single gas-phase pair of neutral Li and Xe atoms, lowest-energy state found, classical scattering from the repulsive branch, as a function of c.m. collision energy
functional: scalar-relativistic PBE0
remark: not checked against measurements
MTCS at 100 eV: 2.52 Å²
MTCS at 300 eV: 1.27 Å²
MTCS at 1000 eV: 0.522 Å²
MTCS at 3000 eV: 0.206 Å²